Computed values

Tb₃CuSiSe₇ in #173, N_Se, on the 6c site with fractional coordinates (0.1, 0.58, 0.74); DD-RSH-CAM (remark: further charges may be stable; 4f levels left out); (+/0) defect level above the top of the valence band: 0.20 eV; (+/0) defect level below the bottom of the conduction band: 2.36 eV; (0/-) defect level above the top of the valence band: 0.55 eV; (0/-) defect level below the bottom of the conduction band: 2.01 eV